Compound & Symmetry & System & Method & Ionization potential (IP) [eV] \\
\hline
InAsS & P21/m & (100) surface & r2SCAN+rVV10 & 5.47 \\
Pd$_{2}$Se$_{3}$(0 0 1) & Pmmn, #59 & - & r2SCAN meta-GGA & 4.96 \\
InAsSe(1 0 0) & Pbam, #55 & - & r2SCAN+rVV10 & 5.49 \\
CdAg$_{2}$GeS$_{4}$(0 1 0) & Pc, #7 & - & r2SCAN+rVV10 & 5.98 \\
PbFCl-type CaBrF & P4/nmm & (001) surface & r2SCAN meta-GGA & 7.89 \\
CsAlO2 & Fd-3m & (111) surface & r2SCAN meta-GGA & 2.96 \\
V$_{4}$Ti$_{2}$O$_{9}$(01$\bar{1}$2) & P$\bar{3}$c1, #165 & - & r2SCAN+U & 4.09 \\
BeZn$_{2}$O$_{3}$(1 0 0) & Imm2, #44 & - & r2SCAN meta-GGA & 6.28 \\
CeLi$_{2}$P$_{2}$(0001) & P$\bar{3}$m1, #164 & - & r2SCAN meta-GGA & 3.85 \\
LaRbO$_{2}$(10$\bar{1}$4) & R$\bar{3}$m, #166 & - & r2SCAN meta-GGA & 3.48 \\
HgAg$_{2}$GeSe$_{2}$S$_{2}$(1 0 0) & C2, #5 & - & r2SCAN meta-GGA & 5.24 \\
ordered Mg$_{0.2}$Cd$_{0.8}$Te(2 1 0) & I$\bar{4}$, #82 & - & r2SCAN+rVV10 & 5.64 \\